First-principles data

the second transition state in the aqueous cleavage of the Y-O bond of Y(OH)2(H2O)-OSi(OH)3 (a cluster model of a silicate of Y) by F⁻, 3 further explicit waters, etchant at 1 mol/L, a path on which the metal first binds the new group; at this point: 2 H transfers | ωB97M-V/SMD//B3LYP-D4 | Wiberg bond index of the Y–O bond to the leaving group 0.25 | net atomic charge of the yttrium centre from intrinsic atomic orbitals 1.45 e | partial charge on the leaving oxygen from intrinsic atomic orbital analysis -0.92 e
N2H4* → 2 NH2* on CH2CHCH2-precovered Rh(111) (3.0 CH2CHCH2/nm²), surface cell area 1.01 nm² | optB88-vdW//rev-vdW-DF2 (remark: not checked against measurements) | energy of reaction with all species adsorbed separately -1.40 eV
hydroxylated (0001) surface of α-quartz SiO2 with 9.7 geminal silanol groups nm⁻², etch step (*O)2SiF2 + HCOOH(g) → (*O)SiF2(OCHO) + *OH (HCOOH breaking the Si-O back bond), 1.44 nm² surface cell | transition-state theory on ωB97M-V//r2SCAN+rVV10 (remark: r2SCAN+rVV10 missed its lab check on barriers) | log10 of the pseudo-first-order rate constant in s⁻¹ per free site, from the gas at 1 Torr and 25 °C -20.6 | log10 of the pseudo-first-order rate constant in s⁻¹ per free site, from the gas at 1 Torr and 250 °C -12.0 | log10 of the pseudo-first-order rate constant in s⁻¹ per free site, from the gas at 1 Torr and 600 °C -7.3 | log10 k_ads→TS (s⁻¹) at 25 °C, adsorbed state as reactant -19.0 | log10 k_ads→TS (s⁻¹) at 250 °C, adsorbed state as reactant -6.0 | log10 k_ads→TS (s⁻¹) at 600 °C, adsorbed state as reactant 0.9
RhSi in #198 | DFT (r2SCAN) (remark: not checked against measurements) | bulk ballistic conductance per unit area along [10-1] at 300 K 0.0981 ×10¹⁵ S/m²
H-decorated O dangling bond at an Hf–O–Hf site near the interface of monolayer WSe2 capped with amorphous HfO2, distance from interface 1 into the amorphous HfO2: 1.5 Å | r2SCAN+rVV10 (remark: one site in one model; a lower structure may be missing; not checked against measurements) | passivation reaction energy (negative if exothermic) exchanging atoms with H2 molecules (Fermi level at mid-gap of monolayer WSe2) -0.63 eV
surface reaction SiF2N(CH3)2(ads) → SiFN(CH3)2(ads) + F(ads) on C49-TiSi2(021) with Si termination (lattice parameters a < c < b) | harmonic transition-state theory on rev-vdW-DF2 (remark: this method missed its lab check on barriers) | log10(kf/s⁻¹) at 200 °C 7.5 | log10(kf/s⁻¹) at 300 °C 8.5 | log10(kf/s⁻¹) at 400 °C 9.1 | common logarithm of the rate constant of the back reaction in s⁻¹ per site, at 300 °C and unit coverages 8.8
HN(CH3)2* → N(CH3)2* + H* step on the Al-terminated γ-TiAl(110) slab | RPBE//rev-vdW-DF2 | barrier height from the adsorbed reactant to the transition state 1.25 eV | TS energy vs. gas-phase reactant 0.69 eV
Ge(OH)3-H + H2O2 reaction (Ge–H oxidation, aqueous), 3 additional explicit water molecules, 1 M etchant, stepwise oxidation | ωB97M-V/C-PCM//B3LYP-D4 (remark: this method missed its lab check; probably too high, as this functional overestimates saddles with a long O-O bond; ωB97M-V's barriers for Ge and SiGe are far above those from measured etch rates) | largest free energy barrier at 25 °C measured from the reactants or any preceding minimum 134.7 kJ mol⁻¹ | log10 of the Eyring rate constant per bond (s⁻¹) at 25 °C and 1 M etchant -10.8
wurtzite GaN in #186, Pt dopant on a Ga site (Pt_Ga), lowest formation energy configuration for each q | DD-r2SCAN (remark: not checked against measurements) | (0/-1) defect level above the top of the valence band 2.65 eV | pressure coefficient of ε(0/-1) − EV 3 meV/GPa | pressure coefficient of EC − ε(0/-1) 34 meV/GPa
amorphous WO3 with an OH density of 4.1 nm⁻², as a model of native W oxide, reaction O-H* + MoO2Cl2 → O-MoO2Cl* + HCl at a full inhibitor layer of bis(dimethylamino)dimethylsilane (bound by SiMe2(NMe2)2 + 2 H* → SiC4H13N* + C2H7N; 2.0 per nm²), less one molecule per cell,, supercell area 1.46 nm², p_gas = 10 Pa | transition-state theory on ωB97M-V//r2SCAN+rVV10 (remark: not checked against measurements; from a constrained structure, not a true saddle; one patch of a glass that a learned potential made; with estimated vibrations) | Arrhenius activation energy Ea with the adsorbed state as initial state, T = 400 °C 0.64 eV | log10[k(400 °C)/s⁻¹] for the adsorbed precursor state reacting 8.4 | log10 of the reverse rate constant in s⁻¹ at 400 °C 9.4 | log10 of the reaction probability at 400 °C -0.8
regular Si-N bond near the interface of Si3N4 on the polar faces of GaN, 1.1 Å into the amorphous Si3N4 from interface 2, the N face, (000-1), of GaN against Si3N4, total charge 0, reaction: Si-N + H2 → Si-H + H-N | r2SCAN + harmonic transition-state theory (remark: one path at one site in one model; the bonds that change differ from those named; only H's modes are counted; no tunnelling; not checked against measurements) | kH/kD for the forward reaction at 125 °C 1.1 | kH/kD for the forward reaction at 400 °C 1.4 | ratio of reverse rate constants for H and D, kr(H)/kr(D), at 125 °C 2.2 | ratio of reverse rate constants for H and D, kr(H)/kr(D), at 400 °C 1.7
non-crystalline HfO2 with 6.7 surface OH groups per square nanometer, reaction [C6H6N]* + HfCl4 → Cl* + [C6H6N]HfCl3 at a full inhibitor layer of aniline (bound by aniline + OH* → C6H6N* + H2O; 4.2 per nm²), less one molecule per cell,, 1.19 nm² supercell | optB88-vdW//r2SCAN+rVV10 (remark: not checked against measurements; from a constrained structure, not a true saddle; one patch of a glass that a learned potential made; the products lie above the transition state) | apparent activation energy relative to the separated reactants -0.27 eV
gas-phase reaction TeEt2 + HF → TeEtF + C2H6 | transition-state theory on ωB97M-V//PBE0-D3(BJ) (remark: not checked against measurements; the barrier from the reactants' complex may be much higher) | log10(k′/s⁻¹), with k′ the pseudo-first-order rate constant at 100 Pa co-reactant and 200 °C -20.2 | log10(k′/s⁻¹), with k′ the pseudo-first-order rate constant at 100 Pa co-reactant and 300 °C -16.1 | log10(k′/s⁻¹), with k′ the pseudo-first-order rate constant at 100 Pa co-reactant and 400 °C -13.2
the gas-phase ion-pair formation e⁻ + BMe(NH2)2 → BMe(NH2)⁺ + NH2⁻ + e⁻ | PBE0-D3(BJ)//ωB97X-D3(BJ) (remark: not checked against measurements) | thermodynamic threshold (T = 0 K) 10.92 eV
gas-phase dissociative ionization e⁻ + SnCl(NMe2)2 → Sn(NMe2)2 + Cl⁺ + 2 e⁻ | ωB97M-V//ωB97X-D3(BJ) (remark: not checked against measurements) | thermodynamic threshold (T = 0 K) 15.25 eV
gas-phase ligand-exchange reaction AlCl3 + SiH3N(CH3)2 → Al(N(CH3)2)Cl2 + SiH3Cl | ωB97M-V//ωB97X-D3(BJ) (remark: not checked against measurements) | ΔH of reaction at 298 K 10.7 kJ mol⁻¹ | reaction Gibbs energy ΔrG at 100 °C and 1 bar 15.0 kJ mol⁻¹ | reaction Gibbs energy ΔrG at 200 °C and 1 bar 16.3 kJ mol⁻¹ | reaction Gibbs energy ΔrG at 300 °C and 1 bar 17.7 kJ mol⁻¹ | reaction Gibbs energy ΔrG at 400 °C and 1 bar 19.1 kJ mol⁻¹